At the scalar-relativistic ωB97M-V level, a neutral Kr atom interacting with a neutral Ag atom in vacuum (different orbitals for different spins, lowest state found) (remark: unlike r2SCAN's) shows a net number of unpaired electrons at 0.4 Å of 3 and a net number of unpaired electrons at 0.5 Å of 1.

At the r2SCAN-D4//ωB97X-D3(BJ) level, ion-pair dissociation of gaseous Os(OH) into Os⁺ and OH⁻ by electron impact (remark: not checked against measurements; includes a large, rough spin-orbit shift) shows a thermochemical threshold E_th(0 K) of 10.62 eV.

At the PBEsol on r2SCAN geometries level, the γ-line for a rigid shift of 1/2[1-10] on the (111) plane of ZnS (space group #216) (shuffle set, 2% biaxial compressive strain in the slip plane) (remark: not checked against measurements) shows an unstable SFE with both in-plane and out-of-plane relaxation of 778 mJ/m².

According to transition-state theory on optB88-vdW//r2SCAN+rVV10, the reaction C2H5O* → C2H5* + O* at a full inhibitor layer of ethanol (bound by EtOH → C2H5O* + ½ H2; 4.7 per nm²) on bare Cu(111) slab (cell footprint 1.48 nm²) (remark: r2SCAN+rVV10 missed its lab check on layers' densities and losses; with estimated vibrations) has a decadic logarithm of the rate constant for the forward step in s⁻¹ at 250 °C of -1.4.

According to B2GP-PLYP-D3(BJ)//ωB97X-D3(BJ), the OH⁻ + HfO(OH) fragmentation channel in DEA to gaseous HfO(OH)₂ (remark: not checked against measurements) has a thermochemical threshold E_th(0 K) of 3.39 eV.

According to RPBE, a 6-atom Pt cluster on bare θ-TaN(0001), ending in Ta (unreacted with the surface) (remark: the same calculation in r2SCAN+rVV10 missed its lab check; a larger cell may hold a lower, longer shape) has an energy of the heaped or upright form less the flat-lying form of 2.10 eV.

At the r2SCAN+rVV10 level, GaN(0001), with OH on three in four of the top Ga atoms and H2O on the rest, after adsorbing 1.0 HF per nm² (1.05 nm² cell) (remark: the polar slab has an unscreened field; the starting surface has a lower form) shows a mean Bader charge before modification of surface O bonded to 1 H of the added atoms of -1.27 e and a mean net atomic charge (Bader) after modification, surface O with 1 added H neighbours of -1.26 e.

According to GGA-PBEsol, AlN (space group #186) (WZ, (0001)[2-1-10] shear loading, other σ_ij = 0) (remark: the same calculation in r2SCAN missed its lab check) has an ideal shear strength (ISS) taken as the first peak in true stress of 17.5 GPa.